| compound | space group | case | method | remark | result |
|---|---|---|---|---|---|
| aqueous cleavage of the Si-O bond of Si(OH)3-OAl(OH)3⁻ (a cluster model of a silicate of Al) by water | - | 3 additional explicit water molecules, pure water, associative mechanism | ωB97M-V/C-PCM//B3LYP-D4 | this method missed its lab check; includes the metal's uptake of water; the metal may hold too few waters; forms with a further bridge, which can be much lower, were left out | free energy of the pre-reaction complex with respect to the isolated reactants at 25 °C -7.1 kJ mol⁻¹; Gibbs free energy of the first transition state (Si-O bond formation and 2 H transfers) relative to the separated reactants at 25 °C 107.8 kJ mol⁻¹; relative Gibbs energy of the intermediate adduct (25 °C, separated reactants taken as zero) 53.4 kJ mol⁻¹; ΔG(isolated reactants → transition state 2) for cleavage of the Si–O bond at 25 °C 53.7 kJ mol⁻¹; relative free energy of the product complex (PC) at 25 °C, with the sum of the isolated reactants set to zero 16.3 kJ mol⁻¹ |
| a-InGaZnO<sub>4</sub> | - | O atom (bonded to 1 In, 1 Ga and 1 Zn; 3.26 Å from the defect) at an O vacancy (charge +2; the missing O was bonded to 2 In and 2 Zn; nearest metals Zn at 2.0 Å, In at 2.2 Å, In at 2.5 Å, Zn at 2.6 Å and Ga at 3.1 Å) | LAK on r2SCAN geometries | such values missed their lab check; a learned potential made the glass; includes a lasting rearrangement of the glass | ¹⁷O quadrupole coupling constant (C_Q) 5.53 MHz |
| bare Al(111) | - | surface Al atom (bonded to 9 Al, and to O of the adsorbate; 0.2 Å above the adsorbate-free surface's top heavy atom) beside intact adsorbed H2O, coverage 0.91 per nm² | RPBE ΔSCF on r2SCAN+rVV10 geometries | its lab check passed, but had no case like this | Al 2p3/2 BE (vs. E<sub>F</sub>, one-point calibration to experiment) 73.17 eV; ΔBE(Al 2p3/2) vs. the substrate peak 0.52 eV |
| alpha-BeO | - | hydrogen incorporated on the oxygen sublattice (H<sub>O</sub>) | r2SCAN with HSE06 band edges | the carriers may be the host's own; the host's gap may be too narrow; this method missed its lab check | (+/−) CTL above the VBM 7.22 eV; (+/−) CTL below the CBM 2.35 eV |
| gaseous Cu(P(CH3)3)Cp | - | 10 Pa mixed with 100 Pa of N<sub>2</sub> | unimolecular rate theory on ωB97M-V//PBE0-D3(BJ) | this method missed its lab check on main-group rates; unsure, as CCSD(T) disagrees | log10 of an upper bound on the total one-step unimolecular decomposition rate in s⁻¹ at 100 °C -10.2; log10 of an upper bound on the total one-step unimolecular decomposition rate in s⁻¹ at 200 °C -4.0; log10 of an upper bound on the total one-step unimolecular decomposition rate in s⁻¹ at 300 °C 0.0; log10 of an upper bound on the total one-step unimolecular decomposition rate in s⁻¹ at 400 °C 2.8; T at which k<sub>uni</sub>,max = 0.01 s⁻¹ (upper bound, all one-step unimolecular decomposition channels) 245 °C |
| the aqueous reaction S(O)2(OH)(OOH) + SiH2(SiH3)2 → H2SO4 + SiH2(SiH3)(OSiH3) | - | undissociated molecules at 1 mol/L in pure water, no explicit solvent | DLPNO-CCSD(T)/CBS//B3LYP-D4 plus ωB97M-V/SMD solvation | checked against only a few measurements | reaction free energy at 25 °C -518.3 kJ mol⁻¹ |
| hydroxylated monoclinic ZrO2(-111), with 4.5 bridging OH per nm² | - | reaction [C6H5N]H* + HfCl4 → [C6H5N]HfCl3* + HCl at a full inhibitor layer of aniline (bound by aniline + OH* → C6H6N* + H2O; 2.3 per nm²), less one molecule per cell,, 1.33 nm² cell, gas at 10 Pa | transition-state theory on r2SCAN+rVV10 | not checked against measurements; a higher saddle may lie on the way; from a constrained structure, not a true saddle; with estimated vibrations | lg(A/s⁻¹) for the forward reaction of the adsorbed reactant, T = 250 °C 13.1; log10[k(250 °C)/s⁻¹] for the adsorbed precursor state reacting -1.8 |
| gas-phase ligand-exchange reaction VCl<sub>4</sub> + Al(CH<sub>3</sub>)<sub>3</sub> → V(CH<sub>3</sub>)Cl<sub>3</sub> + Al(CH<sub>3</sub>)<sub>2</sub>Cl | - | - | PBE0-D3(BJ)//ωB97X-D3(BJ) | not checked against measurements; part of the path wasn't followed, so the barrier may be higher | transition-state enthalpy at 298 K (relative to the separated reactants, doublet path) -20.7 kJ/mol |
| intermediate in the aqueous cleavage of the Si-N bond of Si(OH)3-NH2 (a cluster model of silicon nitride) by two HF | - | 3 further explicit waters, etchant at 1 mol/L, its parts already together, associative path; at this point: adduct | B3LYP-D4/C-PCM | - | Si–N distance to the leaving group 1.938 Å; interatomic distance between Si and F in the new bond 1.709 Å; angle between the newly bound group and the leaving group at the reaction center 180 deg |
| amorphous In-Zn-O with In:Zn = 1:1 | - | O atom (bonded to 4 In and 1 Zn; to 3 In and 1 Zn without the defect; 3.89 Å from the defect) at an O vacancy holding one H (charge -1; as H on metal; the missing O was bonded to 2 In and 1 Zn; nearest metals In at 1.6 Å, In at 1.8 Å, Zn at 2.3 Å, In at 3.2 Å and In at 3.3 Å) | LAK on r2SCAN geometries | such values missed their lab check; a learned potential made the glass; the structure isn't a minimum in HSE06; it may ionize in a larger cell; metals trap two of the electrons, and in HSE06 such forms are almost never as stable as charge +1; the sign means little, as η is near 1 | ¹⁷O quadrupole coupling constant (C_Q) -1.41 MHz |
| MoSi<sub>2</sub> | #139 | boron displaced off-center from the molybdenum lattice site | r2SCAN | - | point-defect relaxation volume from a 225-site supercell calculation 3.3 Å^3; distance from the point-defect atom to the closest silicon atom 1.95 Å; off-centre displacement of the B defect atom from its site 1.38 Å; net atomic charge of the B defect atom from Bader analysis -1.84 e |
| tetragonal PbTiO<sub>3</sub> | #99 | chromium incorporated on the titanium sublattice (Cr<sub>Ti</sub>) | DD-RSH-CAM | - | shortest Cr–O bond length, q = +1 1.55 Å; distance of the Cr atom from the lattice site, charge +1 0.05 Å; shortest Cr–O bond length, q = 0 1.66 Å; distance of the Cr atom from the lattice site, charge 0 0.06 Å; shortest Cr–O bond length, q = -1 1.88 Å; distance of the Cr atom from the lattice site, charge -1 0.13 Å |
| CuAl<sub>2</sub> | #140 | fluorine interstitial (F<sub>i</sub>), most stable position, F coordination: 2 Al | r2SCAN | - | F vibrational energy ħω (lowest of three modes, frozen host lattice) 22 meV; energy quantum of the second-highest of the three localised fluorine vibrations with the host held fixed 26 meV; highest vibrational mode energy ħω of F (host atoms fixed) 71 meV |
| bare Pt(111) surface | - | ordered monolayer of the thiol C12H10S (R-SH → RS* + ½ H2, R = biphenyl-4-yl) | BEEF-vdW on rev-vdW-DF2 geometries | this kind of calculation missed its lab check | surface coverage that minimizes the energy per molecule (out of 3.75, 4.28 and 5) 3.75 molecules/nm² |
| amorphous mixed oxide of indium, gallium and zinc in the atomic proportions 3:1:2 | - | O atom (bonded to 2 In and 1 Zn at 1.90 to 2.05 Å), no defects, quench #5 | r2SCAN with semicore states | such values missed their lab check; a learned potential made the glass | ¹⁷O quadrupole coupling constant (C_Q) 5.63 MHz |
| BuOH adsorbed on Co(0001), with a full layer of H in fcc hollows | - | molecularly adsorbed at 1.19 per nm² | r2SCAN+rVV10 | - | surface distortion energy 0.01 eV; E<sub>def</sub>(adsorbate) 0.02 eV; interaction energy of the deformed adsorbate and surface -0.53 eV; change in nonlocal dispersion energy on adsorption -0.37 eV |